{"compound": "rock-salt magnesium oxide", "system": "N_O–H_i complex, q = +1, point group Cs, approximately C_3v", "method": "RPBE at r2SCAN's lattice", "H–N bond length at the defect [Å]": 1.026, "d(H···O) from the defect H to the closest acceptor it faces [Å]": 2.172}
{"compound": "TMCS on bare Au(111)", "system": "non-dissociative adsorption, θ = 0.86 nm⁻²", "method": "r2SCAN+rVV10", "remark": "the real surface's reconstruction is left out", "surface deformation energy [eV]": 0.00, "adsorbate preparation energy [eV]": 0.01, "interaction energy of the deformed adsorbate and surface [eV]": -0.60, "non-local dispersion part of the adsorption energy [eV]": -0.41}
{"compound": "diamond (carbon)", "system": "Be_C defect, charge state +1, 3 unpaired electrons", "method": "r2SCAN", "Be self-force constant along the softest principal axis [eV/Å²]": 17.4, "intermediate principal value of the onsite force-constant tensor Φii of the beryllium atom [eV/Å²]": 18.4, "on-site force constant of Be along the stiffest direction [eV/Å²]": 18.4}
{"compound": "protolytic elimination of CH4 from B(CH3)3 + HI to form BI(CH3)2 in the gas phase", "method": "PW6B95-D3(BJ)//ωB97X-D3(BJ)", "remark": "the same calculation in ωB97M-V missed its lab check on activation energies", "298 K activation enthalpy for the singlet channel measured from the separated-reactant asymptote [kJ/mol]": 61.3}
{"compound": "hydroxylated monoclinic HfO2(-111), with 2.3 terminal OH and 2.3 bridging OH per nm²", "system": "surface O atom (bonded to 3 Hf, and to Ga of the adsorbate; 1.4 Å below the adsorbate-free surface's top heavy atom) beside the adsorbed product of the step O-H* + Ga(NMe2)3 → O-Ga(NMe2)2* + HNMe2, coverage 0.76 per nm²", "method": "r2SCAN on r2SCAN+rVV10 geometries", "remark": "the product may have lower forms", "O Bader charge (ground state) [e]": -1.36, "final-state Bader charge of O, including the core-hole charge [e]": -0.83}
{"compound": "MgF2(110)", "system": "reaction Mg* + 2 F* + 2 CH3OH(g) → Mg vacancy + Mg(OCH3)2(g) + 2 HF(g) at a top Mg atom (originally bonded to 5 F), 1.58 nm² cell", "method": "HSE06-D3(BJ)//r2SCAN+rVV10", "remark": "r2SCAN+rVV10 missed its lab check on which materials etch", "overall reaction energy, normalised to the number of atoms removed [eV]": 7.25}
{"compound": "reaction Ni(EtCp)2* → Ni(EtCp)* + (EtCp)* on Al/Ni-terminated NiAl(110) precovered with 21.9 Ni per nm²", "system": "periodic surface cell of 1.64 square nanometres", "method": "RPBE//rev-vdW-DF2", "remark": "may include the slab's own magnetism; the program warned about an electronic state; the path may rise further; only an estimate, as no saddle converged", "saddle-point energy with respect to the gaseous reactant [eV]": 0.90}
{"compound": "amorphous In-Ga-Zn oxide (In:Ga:Zn = 2:2:1)", "system": "O atom (neighbours Ga at 1.81 Å (which has 4 O), Ga at 1.95 Å (5 O), Zn at 2.08 Å (5 O)), defect-free, quenched sample 6, 1 eV broadening, energy scale calibrated to ZnO's measured peak", "method": "LAK with a full core hole on r2SCAN geometries", "remark": "not checked against measurements; a learned potential made the glass", "cross section at the 1st of 3 maxima in the O K-edge NEXAFS spectrum [Mb]": 1.18, "X-ray absorption cross-section σ at the 2nd of 3 O K-edge peaks [Mb]": 0.70, "oxygen K-edge X-ray absorption cross section at peak 3 of 3 [Mb]": 0.55}
{"compound": "a-Ga-Zn-O (cation ratio Ga:Zn = 1:2)", "system": "O atom (bonded to 1 Ga and 3 Zn; 3.32 Å from the defect) at an O vacancy holding one H (charge -1; as H on metal; the missing O was bonded to 1 Ga and 3 Zn; nearest metals Ga at 1.7 Å, Zn at 1.9 Å, Zn at 2.1 Å, Zn at 2.3 Å and Ga at 3.5 Å)", "method": "HSE06 on r2SCAN geometries", "remark": "such values missed their lab check; a learned potential made the glass; metals trap two of the electrons, and in HSE06 such forms are almost never as stable as charge +1", "C_Q (e²qQ/h) of ¹⁷O [MHz]": 2.75}
{"compound": "HfZrO4", "space_group": "Pc", "system": "Co on Hf's site, polar orthorhombic phase, Hf and Zr in alternate (001) planes, charge -1, spin 2, about C1 symmetry, nucleus: O with 1 Co at 1.86 Å, 1 Hf at 2.19 Å and 1 Zr at 2.23 Å, 1.86 Å from the atom with the most spin", "method": "HSE06", "¹⁷O principal hyperfine coupling constant (smallest in magnitude) [MHz]": -11.8, "¹⁷O HFC principal value Aii (second largest in magnitude) [MHz]": -18.4, "¹⁷O HFC principal value Aii (greatest in magnitude) [MHz]": -23.5, "core contribution to the ¹⁷O Fermi contact term [MHz]": 9.36}
{"compound": "a-Ga-Zn-O (cation ratio Ga:Zn = 1:1)", "system": "O atom (bonded to 1 Ga and 2 Zn; 3.36 Å from the defect) at interstitial H (charge -1; as H on metal; nearest metals Zn at 1.6 Å, Zn at 2.0 Å, Zn at 3.2 Å, Ga at 3.2 Å and Zn at 3.5 Å)", "method": "r2SCAN", "remark": "not checked against measurements; a learned potential made the glass; usually not the lowest form at this charge; without the cell's charged background, about 0.2 eV higher per unit of positive charge; with the core hole its sign may differ", "O 1s binding energy shift without final-state effects, relative to the O average in the defect-free film [eV]": -0.32, "initial-state O 1s core-level shift (CLS) from the same atom's binding energy in the pristine structure [eV]": 0.07}
{"compound": "a-In-Ga-O (cation ratio In:Ga = 1:5)", "system": "Ga atom (bonded to 5 O; 3.98 Å from the defect) at an O vacancy (charge +2; the missing O was bonded to 1 In and 2 Ga; nearest metals Ga at 2.2 Å, Ga at 2.4 Å, Ga at 2.8 Å, Ga at 2.8 Å and In at 2.9 Å)", "method": "LAK on r2SCAN geometries", "remark": "such values missed their lab check; a learned potential made the glass", "C_Q (e²qQ/h) of ⁷¹Ga [MHz]": -19.5}